PBE+D3 run on trigonal In4TeSe2S in P3m1, no. 156 (remark: doubtful: it includes the strain energy of another functional's geometry) finished: E_form = -0.47 eV per atom
LDA run on WMoBi2I2 in P-6m2 finished: density of states within about 0.2 eV of the Fermi energy = 1.019 states/eV per atom
rev-vdW-DF2 run on TiPtS4 in P2/m finished: calculated bandgap energy = 0.37 eV
GGA-PBEsol run on orthorhombic W3MoO12 in Pmm2, no. 25, +1.5% biaxial strain in the (100) plane (remark: doubtful) finished: CBM effective mass = 0.23 m0